First-principles data

compound  case  method  remark  areal density of Sc(film)–Co(electrode) contacts [per nm²]  smallest interatomic separation between film-side Sc and electrode-side Co [Å]  mean separation of film Sc and electrode Co atoms in contact across the interface [Å]  areal density of Sc(film)–Al(electrode) contacts [per nm²]  smallest interatomic separation between film-side Sc and electrode-side Al [Å]  mean separation of film Sc and electrode Al atoms in contact across the interface [Å]
a shorted capacitor of wurtzite Al0.67Sc0.33N (0001) between Co-ended CoAl(001) electrodes  8 cation planes thick, ordered alloy with zigzag chains of the rarer cation, CsCl-type CoAl strained to fit the film, abrupt single-domain model, at the interface that the polarization points toward  r2SCAN+rVV10  not checked against measurements  14.5  2.31  2.83  4.8  3.13  3.30